crystal, space group, functional, result
NaGd2WO6, C2/m, r2SCAN+U, "electron DOS effective mass 7.2 m_0; conduction band effective density of states Nc at room temperature 4.9e+20 cm^-3; separation between the lowest conduction band and the next one of the same spin 0.03 eV; hole effective mass 19 m_0; m*_DOS,h 16 m_0; effective density of states in the valence band at room temperature 1.6e+21 cm^-3"
monoclinic C₆H₆BrClKNO₃S, No. 14, r2SCAN+rVV10, CBM effective mass 3.80 m_0
tetragonal NaCe₄S₅, No. 87, r²SCAN, Ce 5d orbital occupancy per atom 2.0; Ce 4f orbital occupancy per atom 1.2; band center ε_4f − EF of occupied Ce states -0.63 eV; S 3p orbital occupancy per atom 4.6; band center ε_3p − EF of occupied S states -4.38 eV
tetragonal Ti₃Ru₂Zn, No. 123, r²SCAN, cell volume per atom 14.7 Å^3/atom
rhombohedral Tl₂Cu₃(AsF₆)F₆, No. 166, r2SCAN+U+rVV10, DOS at the Fermi level 0.37 per eV per atom
monoclinic Pd₃CuAu, No. 15, r²SCAN, dNN(Pd–Cu) 2.72 Å; dNN(Cu–Au) 2.73 Å; shortest Pd–Pd distance 2.73 Å
monoclinic RbAg₃Se₂, No. 12, r²SCAN, ΔE(VB1–VB2) 0.02 eV
monoclinic AgV(SO₄)₂, No. 12, r2SCAN+U, cell volume per atom 12.8 Å^3/atom
triclinic C₂H₅Cd₂N₅O₈S₂, No. 2, r2SCAN+rVV10, Cd 4d orbital occupancy per atom 10; mean energy of the filled cadmium 4d states measured from the valence band edge -7.60 eV; C 2p orbital occupancy per atom 1.9; mean energy of the filled carbon 2p states measured from the valence band edge -7.01 eV; O 2p orbital occupancy per atom 5.0; mean energy of the filled oxygen 2p states measured from the valence band edge -4.48 eV
monoclinic Ca₂La₃Ir₂, No. 12, r²SCAN, imaginary part of the interband dielectric function at 0.5 eV 71; imaginary part of the interband dielectric function at 0.75 eV 40; imaginary part of the interband dielectric function at 1 eV 30; imaginary part of the interband dielectric function at 1.25 eV 27; imaginary part of the interband dielectric function at 1.5 eV 24; imaginary part of the interband dielectric function at 2 eV 12
HfPtCu, I4mm, r²SCAN, σ_abs/V for a small spherical nanoparticle in water at λ = 400–700 nm 10 μm²/μm³; σ_abs/V for a small spherical nanoparticle in water at λ = 700–1350 nm 5.4 μm²/μm³
monoclinic LaAg₂Sn₂, No. 12, r²SCAN, unscreened intraband plasma energy 3.71 eV; minimum unscreened ħω_p over polarizations 2.98 eV; lowest plasmon energy 12.13 eV; solar absorptance of an opaque sample 44 %; daylight transmission at 10 nm thickness 23 %; spectral extent of optical hyperbolicity 0.00 eV
rhombohedral SrSnSe₂, No. 166, r2SCAN+rVV10 shifted to the HSE06 gap, refractive index in the long-wavelength limit 2.91; optical dielectric constant 8.47; n at 589 nm 3.35; birefringence in the long-wavelength limit 0.060; optical anisotropy Δn (589 nm) 0.131; photon energy at which the direct absorption coefficient reaches 1 μm⁻¹ 2.03 eV
orthorhombic Ti₄ZnC₂, No. 63, r²SCAN, average Bader volume per Ti atom 10.3 Å^3; average Bader volume per Zn atom 21.4 Å^3; average Bader volume per C atom 13.9 Å^3
triclinic CsCe₂US₈, No. 2, r2SCAN+rVV10, calculated Eg 0.55 eV
tetragonal Pd₆AgAu, No. 123, r²SCAN, net magnetic moment μ 0.12 μB/atom
rhombohedral CrF₃, No. 167, HSE, calculated direct band gap 5.31 eV
triclinic Cu₅Au₄Al, No. 2, r²SCAN, single-crystal elastic constant C45 5.5 GPa; single-crystal elastic constant C46 6.5 GPa; single-crystal elastic constant C56 13.7 GPa
monoclinic Gd₂RuO₆, No. 15, r²SCAN, CBM effective mass 14.00 m_0
monoclinic Cs₂BaThS₄, No. 10, r2SCAN with spin–orbit coupling, SOC-induced valence-band spin splitting 0.00 meV; valence-band linear Rashba/Dresselhaus spin-splitting coefficient 0.00 eV Å; spin splitting ΔCB 0.00 meV; CB spin-splitting coefficient α 0.00 eV Å
hexagonal Ti₄C₂PS, No. 187, r²SCAN, "plasma frequency 3.57 eV; root-mean-square Fermi velocity 3.96 ×10⁵ m/s; ρ0λ product 15.8 ×10⁻¹⁶ Ω m²; lowest plasma frequency ωp 2.82 eV; ωp,max 3.88 eV; ρλ along the most favorable axis 13.3 ×10⁻¹⁶ Ω m²"
tetragonal K₂(O₂)Cl, No. 139, r²SCAN, calculated Eg 0.77 eV
MgNb4VO12, P1, r2SCAN+U, shear elastic modulus 52.0 GPa; Young's modulus (Y) 136 GPa; Poisson's coefficient ν 0.30; ρ 4.80 g/cm³; bulk modulus (K) 115 GPa; elastic anisotropy index Aᵁ 0.59
monoclinic Tl₂TcI₂Cl₄, No. 12, r2SCAN+rVV10 shifted to the HSE06 gap, refractive index in the long-wavelength limit 2.36; optical dielectric constant 5.57; n at 589 nm 2.68; birefringence in the long-wavelength limit 0.118; optical anisotropy Δn (589 nm) 0.283; photon energy at which the direct absorption coefficient reaches 1 μm⁻¹ 2.29 eV